Calculated properties

Within r²SCAN on r²SCAN+rVV10 geometries, a surface Rh atom (bonded to 9 Rh, and to Cl of the adsorbate; level with the adsorbate-free surface's top heavy atom; one of 6 alike) beside reacted WCl6 (split into Cl5W (on Rh) and Cl (on Rh)) on bare Rh(111) (coverage 1.01 per nm²) (remark: other products may be lower) is found to have a ground-state q_Bader(Rh) of 0.10 e, a Bader charge of Rh with the core hole (hole charge included) of -0.03 e and an initial-state Rh 3d5/2 CLS range over like atoms (max − min) of 0.28 eV.